Computed values

trigonal TlPt2Se3 (space group P-3m1, trigonal) by HSE06 + spin-orbit coupling -> intrinsic thermopower at 600 K with a scattering rate proportional to the density of states 492 uV/K, intrinsic thermopower at 900 K with a scattering rate proportional to the density of states 302 uV/K
tetragonal Ag6SiO4(SeO4) (space group I41/amd, tetragonal) by r2SCAN + spin-orbit coupling (remark: The undoped crystal's own electrons and holes change the coefficient by 10 μV/K or more up to 10²⁰ per cm³ at 300 K, up to 10²⁰ at 600 K and up to 10²¹ at 900 K, and the second set's often at heavier doping and lower temperature too. Those values, of which some even have their sign reversed, hang on the gap, and on giving electrons and holes the same relaxation time. r2SCAN can close a real gap. HSE06 gives these bands a gap of 0.81 eV) -> intrinsic thermopower at 300 K with a scattering rate proportional to the density of states -106 uV/K, intrinsic thermopower at 600 K with a scattering rate proportional to the density of states -103 uV/K, intrinsic thermopower at 900 K with a scattering rate proportional to the density of states -104 uV/K
tetragonal Tm2CdGe2 (space group P4/mbm, tetragonal) by hybrid DFT (HSE06) -> intrinsic thermopower at 300 K with a scattering rate proportional to the density of states -3 uV/K, intrinsic thermopower at 600 K with a scattering rate proportional to the density of states -2 uV/K, intrinsic thermopower at 900 K with a scattering rate proportional to the density of states 1 uV/K
triclinic SrRh2(P2O7)2 (space group P-1, triclinic) by r2SCAN + spin-orbit coupling -> intrinsic thermopower at 900 K with a scattering rate proportional to the density of states -796 uV/K
tetragonal LiSrN (space group P42/mmc, tetragonal) by HSE06 + spin-orbit coupling -> intrinsic thermopower at 600 K with a scattering rate proportional to the density of states -967 uV/K, intrinsic thermopower at 900 K with a scattering rate proportional to the density of states -652 uV/K
alpha-Hg2MoO4 (space group C2/c) by r2SCAN + spin-orbit coupling -> intrinsic thermopower at 900 K with a scattering rate proportional to the density of states 131 uV/K
tetragonal Tl2HgGeTe4 (space group I-42m, tetragonal) by r2SCAN + spin-orbit coupling (remark: The undoped crystal's own electrons and holes change the coefficient by 10 μV/K or more up to 10¹⁹ per cm³ at 300 K, up to 10²⁰ at 600 K and up to 10²⁰ at 900 K, and the second set's often at heavier doping and lower temperature too. Those values, of which some even have their sign reversed, hang on the gap, and on giving electrons and holes the same relaxation time. r2SCAN usually makes a gap too narrow. HSE06 gives these bands a gap of 0.32 eV) -> intrinsic thermopower at 300 K with a scattering rate proportional to the density of states -212 uV/K, intrinsic thermopower at 600 K with a scattering rate proportional to the density of states -143 uV/K, intrinsic thermopower at 900 K with a scattering rate proportional to the density of states -112 uV/K
rhombohedral Ag3NSeO3 (space group R3c, rhombohedral) by r2SCAN + spin-orbit coupling (remark: The undoped crystal's own electrons and holes change the coefficient by 10 μV/K or more up to 10¹⁹ per cm³ at 900 K, and the second set's often at heavier doping and lower temperature too. Those values, of which some even have their sign reversed, hang on the gap, and on giving electrons and holes the same relaxation time. r2SCAN usually makes a gap too narrow. HSE06 gives these bands a gap of 1.84 eV) -> intrinsic thermopower at 600 K with a scattering rate proportional to the density of states -757 uV/K, intrinsic thermopower at 900 K with a scattering rate proportional to the density of states -503 uV/K
hexagonal YMgTl (space group P-62m, hexagonal) by r2SCAN + spin-orbit coupling (remark: The undoped crystal's own electrons and holes change the coefficient by 10 μV/K or more up to 10²⁰ per cm³ at 300 K, up to 10²⁰ at 600 K and up to 10²¹ at 900 K, and the second set's often at heavier doping and lower temperature too. Those values, of which some even have their sign reversed, hang on the overlap, and on giving electrons and holes the same relaxation time. r2SCAN can close a real gap. HSE06 gives these bands no gap) -> intrinsic thermopower at 300 K with a scattering rate proportional to the density of states 5 uV/K, intrinsic thermopower at 600 K with a scattering rate proportional to the density of states 13 uV/K, intrinsic thermopower at 900 K with a scattering rate proportional to the density of states 19 uV/K
tetragonal Sc2O2Te (space group I4/mmm, tetragonal) by HSE06 + spin-orbit coupling -> intrinsic thermopower at 300 K with a scattering rate proportional to the density of states 489 uV/K, intrinsic thermopower at 600 K with a scattering rate proportional to the density of states 265 uV/K, intrinsic thermopower at 900 K with a scattering rate proportional to the density of states 189 uV/K
monoclinic AsS2 (space group C2, monoclinic) by r2SCAN + spin-orbit coupling -> intrinsic thermopower at 900 K with a scattering rate proportional to the density of states 270 uV/K
monoclinic Mg2TiTa2N6 (space group C2/m, monoclinic) by HSE06 + spin-orbit coupling -> intrinsic thermopower at 900 K with a scattering rate proportional to the density of states -244 uV/K
hexagonal YCuPb (space group P63mc, hexagonal) by HSE06 + spin-orbit coupling -> intrinsic thermopower at 300 K with a scattering rate proportional to the density of states 2 uV/K, intrinsic thermopower at 600 K with a scattering rate proportional to the density of states 9 uV/K, intrinsic thermopower at 900 K with a scattering rate proportional to the density of states 14 uV/K
half-Heusler TiRhBi by r2SCAN + spin-orbit coupling (remark: The undoped crystal's own electrons and holes change the coefficient by 10 μV/K or more up to 10¹⁹ per cm³ at 900 K, and the second set's often at heavier doping and lower temperature too. Those values hang on the gap, and on giving electrons and holes the same relaxation time) -> intrinsic thermopower at 600 K with a scattering rate proportional to the density of states 535 uV/K, intrinsic thermopower at 900 K with a scattering rate proportional to the density of states 429 uV/K
Al5C3N (space group P63mc) by r2SCAN + spin-orbit coupling (remark: The undoped crystal's own electrons and holes change the coefficient by 10 μV/K or more up to 10¹⁸ per cm³ at 900 K, and the second set's often at heavier doping and lower temperature too. Those values hang on the gap, and on giving electrons and holes the same relaxation time. r2SCAN usually makes a gap too narrow. HSE06 gives these bands a gap of 1.62 eV) -> intrinsic thermopower at 600 K with a scattering rate proportional to the density of states -938 uV/K, intrinsic thermopower at 900 K with a scattering rate proportional to the density of states -629 uV/K
monoclinic ZrTe5 (space group Cm, monoclinic) by HSE06 + spin-orbit coupling -> intrinsic thermopower at 300 K with a scattering rate proportional to the density of states -192 uV/K, intrinsic thermopower at 600 K with a scattering rate proportional to the density of states -19 uV/K, intrinsic thermopower at 900 K with a scattering rate proportional to the density of states 50 uV/K